## interstitial In near the interface of amorphous HfO2 on amorphous InGaZn4O7, 0.4 Å into the amorphous HfO2 from interface 1, bonded to 4 O at charge +3, bonded to 3 O at charge +1
HISS results
remark: one site in one model; one charge is only metastable; includes a wider rearrangement of the stack; the defect moves or rebonds away from this site; not converged with the cell's size; its depth differs with its charge; the same calculation in HSE06 missed its lab check
defect level (+3/+2) above E_V of a-InGaZn4O7: 4.58 eV
defect level (+3/+1) above E_V of a-InGaZn4O7: 3.84 eV